According to GFN1-xTB (tight binding), Co3ZnSi5 (cobalt zinc silicide) (space group P3m1) has a volume of 14.0 Å³/atom.

At the PBEsol level, intermetallic TiIn (space group P4/mmm) ([100] axis strained uniaxially by +1.5%) shows a volume of 18.4 Å³/atom.

At the MS2 level, ordered SrZr0.5Hf0.5O3 (space group Pmm2) shows a theoretical energy band gap of 3.75 eV.

At the PBE+U level, Ni4ZnO5 (nickel zinc oxide) (space group C2/m) shows a heat of formation of -1.32 eV/atom.

At the PBEsol level, HfZrTi2Si4 (space group Pm) (+0.75% biaxial strain in the (010) plane) shows a distance from hafnium to the furthest atom in its first coordination sphere of 2.864 Å and an out-of-plane strain normal to (010) of -0.562 %.

According to LDA, a sheet of Ta3CrSe8 (remark: doubtful) has a net magnetic moment μ of 0.12 μ_B/atom.

At the r2SCAN level, Ba2AuVO6 (barium gold vanadium oxide) (space group I4/mmm) shows a net magnetic moment μ of 0.01 μ_B/atom.

At the REBO (force field) level, a free-standing 2D crystal of molybdenum disulphide (ε_biax = -1.6% in plane) shows a lowest ω_opt(Γ) (< 0 if imaginary) of 282.5 cm^-1.

According to PBEsol, InAlO3 (indium aluminum oxide) (space group P63/mmc) ([0001] axis strained uniaxially by -1%) has a mean lateral strain ε_lat of 0.317 %.

At the PBE level, Hf3S5Se (space group P3m1) (remark: doubtful: it includes the strain energy of another functional's geometry) shows a heat of formation of -1.54 eV/atom.

At the PBE level, AlRuO3 (aluminum ruthenium oxide) (space group Pm-3m) (remark: not the ground state; doubtful) shows a net magnetic moment μ of 0.96 μ_B/atom.

According to PBE, TiTa2Nb2N5 (titanium tantalum niobium nitride) (space group R3m) has a ρ_calc of 10.46 g/cc, an average nearest-neighbor distance of 2.178 Å and an average of the 6 shortest interatomic distances from the Ti site of 2.149 Å.